HSEsol run on C (space group Fd-3m), vacancy of C next to interstitial H, in its lowest form at each charge finished: algebraically smallest eigenvalue of P_ij, the elastic dipole tensor, in the -1 charge state with E_F at the valence-band edge (positive if the crystal expands) = 2.8 eV, intermediate principal value of the elastic dipole tensor (positive = expansive) for charge state -1, Fermi level at the VBM = 2.8 eV, largest elastic dipole eigenvalue at charge -1, Fermi energy at the valence-band maximum (positive if the lattice expands) = 12.1 eV
PBEsol run on otherwise bare Si(001)-2×1, band of the bend of GeH bonded to three Si (2 modes per cell) at the reacting site before the step Cl* + H* → HCl(g) (at the two atoms of one dimer (Si-Cl and Ge-H)), simulation cell of 2.4 nm² finished: intensity-weighted centroid of the harmonic frequencies = 535 cm⁻¹
HSE06 run on SiO₂ on Si₀.₇₅Ge₀.₂₅(110) biaxially strained to the Si lattice constant, Si atom (bonded to 1 H at 1.60 Å and 3 Si at 2.32 to 2.34 Å; bonded to the added H; 6.3 Å into the Si0.75Ge0.25 from the interface) at interstitial H (charge +1; 7.8 Å into the Si0.75Ge0.25 from the interface) in a stack (remark: one small model of the interface) finished: ground-state Si partial charge from intrinsic atomic orbitals = 0.22 e
B2GP-PLYP-D3(BJ)//ωB97X-D3(BJ) run on Ta(CF₃)Cl₄ → Ta(CF₃)Cl₃ + Cl (gas phase) (remark: not checked against measurements) finished: bond cleavage energy at 0 K = 3.83 eV
HSE06 on r2SCAN geometries run on amorphous In-Ga-Zn-O (In:Ga:Zn = 1:3:6), O atom (neighbours Ga at 1.86 Å (which has 3 O), Ga at 1.90 Å (4 O), Zn at 2.15 Å (5 O), Zn at 2.22 Å (4 O); 2.67 Å from the defect) at an O vacancy (charge +1; the missing O was bonded to 1 In, 1 Ga and 2 Zn; nearest metals Ga at 1.9 Å, Zn at 2.0 Å, Zn at 2.3 Å, In at 2.8 Å and Ga at 3.5 Å) (remark: not checked against measurements; a learned potential made the glass; this form is never the stable one in HSE06) finished: Fermi contact coupling A_iso of ¹⁷O = -69.7 MHz, smallest-magnitude principal component of the oxygen-17 hyperfine interaction = -55.4 MHz, principal ¹⁷O HFCC (middle in magnitude) = -56.0 MHz, principal value of A(¹⁷O) with the largest magnitude = -97.7 MHz
r2SCAN with HSE06 band edges run on ferroelectric LiNbO3 (space group R3c), B on Li's site (remark: a further charge may be stable) finished: highest stable charge state = 2 e, lower limit of the stable charge states = 0.00 e
ωB97M-V//ωB97X-D3(BJ) run on gaseous HfS, name: hafnium monosulfide (remark: not checked against measurements) finished: ionisation energy (vertical) = 7.76 eV, adiabatic ionization energy = 7.73 eV
r2SCAN run on amorphous In-Ga-Zn-O (In:Ga:Zn = 5:1:3), Zn atom (bonded to 5 O; 3.86 Å from the defect) at an O vacancy holding two H (charge 0; as two H on metals; the missing O was bonded to 3 In and 1 Ga; nearest metals Ga at 1.9 Å, In at 2.3 Å, In at 2.3 Å, In at 2.4 Å and In at 3.5 Å) (remark: such values missed their lab check; a learned potential made the glass) finished: C_Q(⁶⁷Zn) = -6.9 MHz, quadrupole asymmetry parameter η = 0.84
r2SCAN run on amorphous In-Ga-Zn-O (In:Ga:Zn = 4:2:3), O atom (bonded to 2 In, 1 Ga and 1 Zn; 2.93 Å from the defect) at an O vacancy (charge +2; the missing O was bonded to 2 In, 1 Ga and 1 Zn; nearest metals Zn at 2.0 Å, In at 2.3 Å, In at 2.4 Å, Ga at 2.5 Å and Ga at 2.7 Å) (remark: not checked against measurements; a learned potential made the glass; without the cell's charged background, about 0.2 eV higher per unit of positive charge; with the core hole its sign may differ) finished: initial-state chemical shift of the O 1s binding energy from its mean in the defect-free film = 0.05 eV, change in the atom's initial-state O 1s binding energy on introducing the defect = 0.33 eV
ωB97M-V//ωB97X-D3(BJ) run on GeH₂FCl⁻(g) → GeHFCl(g) + H⁻(g) (remark: not checked against measurements) finished: fragmentation energy at 0 K = 3.31 eV
r2SCAN-D4/SMD//B3LYP-D4 run on HF₂⁻ attack on SiH₃-Br in water leading to Si–Br cleavage, explicit solvation by 3 further H2O, 1 mol dm⁻³ etchant, associative mechanism as an alternative to the lowest route found (remark: this method missed its lab check; rough, as a constrained structure stands in for a saddle) finished: Gibbs free energy barrier at 25 °C (largest rise from the reactants or any preceding minimum) = 38.4 kJ/mol
HISS run on O-vacancy defect near the interface of an amorphous Al₂O₃ film on amorphous InGaZnO₄, site with 2 Ga and 1 Zn neighbors in amorphous InGaZnO₄, 2.4 Å away from interface 1 (remark: one site in one model; one charge is only metastable; the glass itself may hold the carrier; a nearby site is lower; a lower state of another sort isn't counted; not converged with the cell's size; a lower structure may be missing; the same calculation in HSE06 missed its lab check) finished: E_t − E_v (+2/+1), a-InGaZnO₄ = 3.58 eV
HSE06 on r2SCAN geometries run on amorphous In-Ga-Zn-O (In:Ga:Zn = 1:1:4), O atom (neighbours Ga at 1.80 Å (which has 4 O), Zn at 1.97 Å (4 O), In at 2.30 Å (6 O); 2.45 Å from the defect) at interstitial H (charge -1; as H on metal; nearest metals In at 1.8 Å, Ga at 2.4 Å, Zn at 2.6 Å, Zn at 2.7 Å and Ga at 3.3 Å) (remark: such values missed their lab check; a learned potential made the glass; usually not the lowest form at this charge) finished: ¹⁷O C_Q = -4.08 MHz, quadrupole asymmetry parameter η = 0.85
rev-vdW-DF2 run on AbA-BcB-CaC-AbA-BcB stacked MoSe₂ with layer number N = 5, anion positions in capital letters, lowest atomic plane first (remark: not checked against measurements) finished: VB edge position relative to E_vac on the upper side = -5.304 eV, CB edge position vs. top vacuum level = -4.440 eV
B3LYP-D4/C-PCM run on aqueous reaction in which the HO₂⁻ anion oxidizes the silicon–germanium bond of the SiGe model cluster Si(SiH₃)₂(OH)-GeH₃, 3 additional explicit water molecules, 1 M etchant, stepwise oxidation (remark: this method missed its lab check; ωB97M-V's barriers for Ge and SiGe are far above those from measured etch rates) finished: ΔG at 25 °C from the lower to the upper of the two points defining the ωB97M-V barrier = 7.2 kJ/mol
RPBE on rescaled r2SCAN geometries run on cobalt monosilicide (space group P2₁3, #198), suspended (100)-oriented film, 0.22 nm in thickness,, 4 atomic planes, Co/Si-terminated top and bottom, each cut 0.87 Å above the next Co/Si plane, 300 K, J ∥ higher-σ in-plane <100> axis (remark: not checked against measurements; the relaxation wasn't fully converged; functionals differ widely on its moments) finished: G_ball/W = 2.65 G₀/nm, ballistic conductance normalised to cross-sectional area = 0.922 ×10¹⁵ S/m², ballistic conductance per unit area relative to bulk = 12.2, electrical conductivity normalized to the bulk value for the same constant relaxation time = 39.4, majority-spin fraction of the ballistic conductance = 56 %